* Zr3Ni (Cmcm): DFT-r2SCAN magnetic moment per atom 0.00 μB/atom